According to DFT (PBEsol), LaMnIn$_5$ (No. 123) ((100) biaxial strain, ε$_∥$ = +1%, ε$_⊥$ = 0) has an average nearest-neighbor distance of 2.928 Å, a shortest Mn nearest-neighbour distance of 2.766 Å and a distance from Mn to its farthest first-shell neighbor of 2.784 Å.
At the HSE06 hybrid DFT level, MgBeZn$_4$S$_6$ (No. 8) (uniaxial ε_[100] = +2%, ε$_⊥$ = 0) shows an average nearest-neighbor distance of 2.268 Å, a shortest S nearest-neighbour distance of 2.128 Å and a distance from S to its farthest first-shell neighbor of 2.456 Å.
At the r2SCAN meta-GGA level, Hf$_3$NbC$_3$N (No. 38) (lattice parameters set to Hf$_3$ZrC$_3$N values) shows an average nearest-neighbor distance of 2.280 Å and an average of the 6 shortest interatomic distances from the Nb site of 2.298 Å.
According to r2SCAN meta-GGA, NbCrMo$_2$C$_2$N$_2$ (No. 164) (uniaxial ε_[11-20] = +3%, ε$_⊥$ = 0) has an average nearest-neighbor distance of 2.147 Å, a shortest N nearest-neighbour distance of 2.091 Å and a distance from N to its farthest first-shell neighbor of 2.239 Å.
At the HSE06 hybrid DFT level, Cs$_3$K$_3$Bi$_2$ (No. 156) (lattice parameters set to Cs$_3$Rb$_3$Bi$_2$ values) shows an average nearest-neighbor distance of 3.856 Å and a mean first-shell distance at the K site of 4.143 Å.
At the r2SCAN meta-GGA level, WOs3P6Sb2 (Cm) (on the lattice of WMo3P6Sb2) shows an average nearest-neighbor distance of 2.384 Å and an average of the 7 shortest interatomic distances from the Os site of 2.552 Å.
According to r2SCAN meta-GGA, Pb$_3$CdSe$_2$Te$_2$ (No. 166) ((11-20) biaxial strain, ε$_∥$ = +1.5%, ε$_⊥$ = 0) has an average nearest-neighbor distance of 3.099 Å, a shortest Pb nearest-neighbour distance of 3.113 Å and a distance from Pb to its farthest first-shell neighbor of 3.277 Å.
According to r2SCAN meta-GGA, Ni2CoGaO6 (R3) (+3% biaxial strain in the (0001) plane, other dimensions held) has an average nearest-neighbor distance of 1.933 Å, a shortest Ni nearest-neighbour distance of 1.909 Å and a distance from Ni to its farthest first-shell neighbor of 2.109 Å.
At the HSE06 hybrid DFT level, Rb2NaCoH6 (P-3m1) (+1.2% shear strain between [0001] and [1-100]) shows an average nearest-neighbor distance of 1.886 Å, a shortest Rb nearest-neighbour distance of 2.817 Å and a distance from Rb to its farthest first-shell neighbor of 3.012 Å.
According to r2SCAN meta-GGA, ZnGaSnBi$_3$ (No. 44) (shear strain of +6.75% between the [001] and [100] directions) has an average nearest-neighbor distance of 2.755 Å, a shortest Zn nearest-neighbour distance of 2.691 Å and a distance from Zn to its farthest first-shell neighbor of 2.753 Å.
At the r2SCAN meta-GGA level, KTiSe2 (C2/c) (on the lattice of RbTiSe2) shows an average nearest-neighbor distance of 2.753 Å and an average of the 8 shortest interatomic distances from the K site of 3.717 Å.
At the r2SCAN meta-GGA level, Mg$_2$Hg$_4$SSe$_5$ (No. 156) ((0001) biaxial strain, ε$_∥$ = -3%, ε$_⊥$ = 0) shows an average nearest-neighbor distance of 2.554 Å, a shortest Se nearest-neighbour distance of 2.527 Å and a distance from Se to its farthest first-shell neighbor of 2.628 Å.
At the DFT (PBEsol) level, Rb$_2$NaTa$_3$O$_9$ (No. 164) (lattice parameters set to K$_2$NaTa$_3$O$_9$ values) shows an average nearest-neighbor distance of 2.150 Å and an average of the 12 shortest interatomic distances from the Rb site of 2.819 Å.
According to r2SCAN meta-GGA, Rb2CdPbTe4 (I-42m) (on the lattice of Rb2CdGeTe4) has an average nearest-neighbor distance of 3.073 Å and an average of the 4 shortest interatomic distances from the Pb site of 2.872 Å.
According to r2SCAN meta-GGA, Pd$_3$In (No. 225) (lattice parameters set to Pd$_3$Al values) has an average nearest-neighbor distance of 2.669 Å and an average of the 8 shortest interatomic distances from the In site of 2.669 Å.
At the r2SCAN+rVV10 level, PbMgPF (No. 129) (lattice parameters set to BaMgPF values) shows an average nearest-neighbor distance of 2.610 Å and an average of the 4 shortest interatomic distances from the Pb site of 2.598 Å.
At the r2SCAN meta-GGA level, InSc2Al4N7 (R3m) (+2% biaxial strain in the (0001) plane, other dimensions held) shows an average nearest-neighbor distance of 1.960 Å, a shortest Sc nearest-neighbour distance of 2.069 Å and a distance from Sc to its farthest first-shell neighbor of 2.151 Å.
At the HSE06+D3 level, AlGaS$_2$Se (No. 36) ((010) biaxial strain, ε$_∥$ = +1.6%, ε$_⊥$ = 0) shows an average nearest-neighbor distance of 2.317 Å, a shortest Ga nearest-neighbour distance of 2.238 Å and a distance from Ga to its farthest first-shell neighbor of 2.388 Å.
According to r2SCAN meta-GGA, PtAuO2 (P2/m) (-3% uniaxial strain along [001], other dimensions held) has an average nearest-neighbor distance of 2.071 Å, a shortest Au nearest-neighbour distance of 1.998 Å and a distance from Au to its farthest first-shell neighbor of 3.332 Å.
According to HSE06 hybrid DFT, Mg$_2$Hg$_2$SSe$_3$ (No. 156) (lattice parameters set to Mg$_2$Cd$_2$SSe$_3$ values) has an average nearest-neighbor distance of 2.557 Å and an average of the 4 shortest interatomic distances from the Hg site of 2.623 Å.
According to r2SCAN meta-GGA, Sc$_2$Bi$_2$TeSe (No. 99) ((100) biaxial strain, ε$_∥$ = +2%, ε$_⊥$ = 0) has an average nearest-neighbor distance of 2.922 Å, a shortest Te nearest-neighbour distance of 2.907 Å and a distance from Te to its farthest first-shell neighbor of 3.101 Å.
According to DFT (PBEsol), Mn7NiN2 (P4/mmm) (on the lattice of Mn7PdN2) (remark: doubtful) has an average nearest-neighbor distance of 2.022 Å and an average of the 12 shortest interatomic distances from the Ni site of 2.733 Å.
According to DFT (PBEsol), LiInGe (No. 216) (lattice parameters set to LiInSn values) has an average nearest-neighbor distance of 2.887 Å and an average of the 8 shortest interatomic distances from the Ge site of 2.887 Å.
At the r2SCAN meta-GGA level, BaPdSiGe2 (I4mm, tetragonal) (+2.25% (001) biaxial strain, out-of-plane dimension fixed) shows an average nearest-neighbor distance of 2.739 Å, a shortest Ge nearest-neighbour distance of 2.590 Å and a distance from Ge to its farthest first-shell neighbor of 2.719 Å.
At the DFT (PBEsol) level, Y$_2$SeH$_4$ (No. 166) (lattice parameters set to La$_2$SeH$_4$ values) shows an average nearest-neighbor distance of 2.419 Å and an average of the 7 shortest interatomic distances from the Y site of 2.409 Å.
According to HSE06 hybrid DFT, Pb$_4$ZnSe$_5$ (No. 166) (lattice parameters set to Pb$_4$CdSe$_5$ values) has an average nearest-neighbor distance of 3.008 Å and an average of the 6 shortest interatomic distances from the Zn site of 2.829 Å.
According to DFT (PBEsol), MgPb$_2$ZnTe$_4$ (No. 160) (lattice parameters set to MgCd$_2$ZnTe$_4$ values) has an average nearest-neighbor distance of 2.781 Å and an average of the 4 shortest interatomic distances from the Pb site of 2.991 Å.
According to rVV10, Ti2ZrMoS8 (P2/m) (-2.25% uniaxial strain along [100], other dimensions held) has an average nearest-neighbor distance of 2.456 Å, a shortest S nearest-neighbour distance of 2.435 Å and a distance from S to its farthest first-shell neighbor of 2.538 Å.
According to DFT (PBEsol), Mn4Ir3PtSn4 (P-43m) (spins up-up-down-down) has an average nearest-neighbor distance of 2.624 Å.
At the r2SCAN meta-GGA level, Cs$_2$PoI$_6$ (No. 225) ((110) biaxial strain, ε$_∥$ = +4.5%, ε$_⊥$ = 0) shows an average nearest-neighbor distance of 3.295 Å, a shortest I nearest-neighbour distance of 3.022 Å and a distance from I to its farthest first-shell neighbor of 3.029 Å.
At the r2SCAN meta-GGA level, La$_2$Ni$_4$CoSi$_3$ (No. 115) (shear strain of +5.4% between the [100] and [001] directions) shows an average nearest-neighbor distance of 2.475 Å, a shortest Co nearest-neighbour distance of 2.339 Å and a distance from Co to its farthest first-shell neighbor of 2.402 Å.
According to DFT (PBEsol), Cd$_3$Sn$_2$Se$_2$Te$_3$ (No. 12) (lattice parameters set to Pb$_3$Sn$_2$Se$_2$Te$_3$ values) has an average nearest-neighbor distance of 2.829 Å and an average of the 6 shortest interatomic distances from the Cd site of 3.063 Å.